Formula; System; Theory; Wiberg bond order between the central Si and the leaving B; net atomic charge of the silicon centre from intrinsic atomic orbitals [e]; Partial charge on the leaving boron from intrinsic atomic orbital analysis [e]
intermediate in the aqueous cleavage of the Si-B bond of SiH2(OH)-BH3⁻ (a cluster model of boron-doped silicon) by water; "3 further explicit waters, in pure water, direct path with no adduct; at this point: with the bond whole"; ωB97M-V/SMD//B3LYP-D4; 0.27; 1.25; -0.34